DFT results

Compound, Case, Theory, Remark, Result
silicon (Si), "N_{Si}-Sn_{Si} pair, charge 0, spin 1/2, about C3v symmetry, nucleus: Si with 4 Si at 2.35 to 2.37 Å, 7.63 Å from the atom with the most spin, mean of 3 alike", r2SCAN on HSE06 geometries, -, net spin within the atom's Voronoi cell 0.006 electrons
4H-silicon carbide, "Ti_{Si} defect, 4H polytype, charge -1, spin 1/2, on the quasi-cubic site of Si, about C1 symmetry, nucleus: Ti with 4 C at 2.02 to 2.12 Å, part of the defect and with the most spin", r2SCAN on HSE06 geometries, not fully relaxed; sensitive to the k-mesh, net spin within the atom's Voronoi cell 0.716 electrons
m-hafnium dioxide, "Li_{i} defect, charge 0, spin 1/2, about C1 symmetry, nucleus: Hf with 7 O at 2.03 to 2.25 Å, 3.65 Å from the atom with the most spin", DFT-HSE06, this charge is never the stable one, net spin within the atom's Voronoi cell 0.008 electrons; integrated d spin density inside the atomic PAW sphere 0.008 electrons